Simulation summary

compound  case  method  remark  result
O vacancy in the near-interface region of SiO2 on polar-face Al0.25Ga0.75N  3.0 Å into the amorphous SiO2 from interface 1, the metal face, (0001), of Al0.25Ga0.75N against SiO2, total charge 0, reaction: Si-Si + a free H atom → Si• + H-Si, or a bridge of H  HSE06 hybrid DFT  one path at one site in one model; not checked against measurements  forward barrier 0.21 eV; reverse barrier 0.81 eV; reaction energy (final less initial state) -0.61 eV
regular O atom near the interface of amorphous SiO2 on rutile SnO2(101)  5.8 Å into the amorphous SiO2 from interface 1, total charge +1, reaction: O-H → H on another O, sought towards the channel's middle  HSE06 hybrid DFT  one path at one site in one model; not checked against measurements  forward barrier 0.56 eV; reverse barrier 1.06 eV; reaction energy (final less initial state) -0.50 eV
C adatom with one dangling bond and three Si back-bonds, positioned over a second-layer C, near the 4H-SiC/SiO2 interface on the polar faces  0.5 Å into the amorphous SiO2 from interface 1, the Si face, (0001), of 4H-SiC against SiO2, total charge +1, reaction: among the atoms of C-H + H on an anion, a step that breaks C-H and C-H and forms C-C, Si-C and H-H  r2SCAN meta-GGA  one path at one site in one model; a more direct path may be much lower; more than one step, with one saddle converged; the same calculation in HSE06 missed its lab check  forward barrier 2.95 eV; reverse barrier 0.94 eV
an O vacancy near the interface of GeO2 on Ge(001)  1.9 Å into the amorphous GeO2 from interface 1, total charge 0, reaction: Ge-Ge + H2O → Ge-OH + H-Ge  HSE06 hybrid DFT  one path at one site in one model; may include a change elsewhere in the stack; more than one step, with one saddle converged; not checked against measurements  forward barrier 1.74 eV